DFT results

According to SG4, the point defect S_C in Ti₃AlC (R3̄m, No. 166) (1 in 7) (remark: doubtful: it includes the strain energy of another functional's geometry) has a substitution energy E_sub of 0.60 eV.
At the HISS level, the (100) surface of CaWO4 (I41/amd) (11.0 Å film) (remark: doubtful: it includes the strain energy of another functional's geometry) shows a surface energy of 0.38 J/m².
At the DFT (r2SCAN) level, the point defect Ru_Cu in stannite-type copper zinc germanium sulfide (1 in 8) shows a substitution energy E_sub of 2.09 eV.
According to WC, Sr₃BiS₄ (I4/mmm, No. 139) has a density of states within about 0.4 eV of the Fermi energy of 0.160 states/eV per atom.
At the DFT (r2SCAN) level, CoPt₂Cu (P4/mmm, No. 123) shows a formation energy per atom of -0.18 eV/atom.
According to DFT-PBEsol, the point defect Ir_Ni× in Ir₂RhNiAl₄ (P4mm, No. 99) (32-atom cell) has a density of states within about 0.4 eV of the Fermi energy of 0.309 states/eV per atom.
According to DFT (r2SCAN), the point defect V_Sr× (4-fold site) in Sr₅BiAs₂ (I4/mcm, No. 140) (32-atom cell) has a density of states within about 0.4 eV of the Fermi energy of 0.258 states/eV per atom.
According to BEEF-vdW, a (1 1 0)-oriented surface of Zr₂AuAg (P4mm, No. 99) (4.9 Å film) (remark: doubtful: it includes the strain energy of another functional's geometry) has a surface energy of 1.43 J/m².